amorphous InGaZnO4 of low density (5.24 g/cm³), O atom (bonded to 1 In, 1 Ga and 1 Zn at 1.84 to 2.08 Å) (the lower in coupling of 2 such), defect-free, quenched sample 5 by r2SCAN with semicore states (remark: such values missed their lab check; a learned potential made the glass; the sign means little, as η is near 1) → electric quadrupole coupling constant C_Q of the O-17 nucleus -4.71 MHz